Computed values

4H-SiC (space group P63mc), (10-10) surface, 8.0 Å film, hydrogen-capped by DFT-PBEsol (remark: doubtful: it includes the strain energy of another functional's geometry) -> excess energy per unit surface area vs. the bulk and free H2 molecules -0.020 J/m^2
orthorhombic ordered Si0.5Ge0.5(010) slab (space group Pmm2, orthorhombic), 13.9 Å film with H-terminated surfaces by SevenNet-l3i5 (machine-learned potential) -> excess energy per unit surface area vs. the bulk and free H2 molecules 0.296 J/m^2
diamond-cubic Ge(110) slab (space group Fd-3m, cubic), 10.1 Å film with H-terminated surfaces by RPBE -> excess energy per unit surface area vs. the bulk and free H2 molecules 0.360 J/m^2
Si-III(110) slab, 9.4 Å film with H-terminated surfaces by MACE-MPA-0 (machine-learned potential) -> excess energy per unit surface area vs. the bulk and free H2 molecules -0.049 J/m^2
hexagonal ordered Sn0.5Ge0.5(10-10) slab (space group P63mc, hexagonal), 11.2 Å film with H-terminated surfaces by DFT (LDA) (remark: doubtful: it includes the strain energy of another functional's geometry) -> excess energy per unit surface area vs. the bulk and free H2 molecules 0.348 J/m^2
diamond cubic Sn(311) slab, 12.0 Å film with H-terminated surfaces by SevenNet-0 (machine-learned potential) -> excess energy per unit surface area vs. the bulk and free H2 molecules 0.551 J/m^2
Si2GeSn (space group R3m), (11-20) surface, 8.2 Å film, hydrogen-capped by revPBE (remark: doubtful: it includes the strain energy of another functional's geometry) -> excess energy per unit surface area vs. the bulk and free H2 molecules 0.205 J/m^2
orthorhombic SnSi2Ge3(010) slab (space group Imm2, orthorhombic), 18.4 Å film with H-terminated surfaces by DFT-PBE -> excess energy per unit surface area vs. the bulk and free H2 molecules 0.242 J/m^2
monoclinic ordered Sn0.25Si0.25Ge0.5(001) slab (space group C2/m, monoclinic), 14.2 Å film with H-terminated surfaces by MACE-MPA-0 (machine-learned potential) -> excess energy per unit surface area vs. the bulk and free H2 molecules 0.358 J/m^2
lonsdaleite (C), (0001) surface plane, 6.2 Å film with H-terminated surfaces by PET-OMat-S (machine-learned potential) -> excess energy per unit surface area vs. the bulk and free H2 molecules -1.136 J/m^2
trigonal ordered Ge0.25Si0.75(11-20) slab (space group P3m1, trigonal), 11.7 Å film with H-terminated surfaces by DFT-PBE -> excess energy per unit surface area vs. the bulk and free H2 molecules 0.177 J/m^2
tetragonal SnSi2(101) slab (space group I41/amd, tetragonal), 4.0 Å film with H-terminated surfaces by AM05 (remark: doubtful: it includes the strain energy of another functional's geometry) -> excess energy per unit surface area vs. the bulk and free H2 molecules 0.142 J/m^2
GeSi5 (space group Imm2), (100) surface, 7.8 Å film, hydrogen-capped by SCAN (remark: doubtful: it includes the strain energy of another functional's geometry) -> excess energy per unit surface area vs. the bulk and free H2 molecules 0.165 J/m^2
rhombohedral ordered Sn0.5Ge0.25Si0.25(11-20) slab (space group R3m, rhombohedral), 8.6 Å film with H-terminated surfaces by RPBE -> excess energy per unit surface area vs. the bulk and free H2 molecules 0.234 J/m^2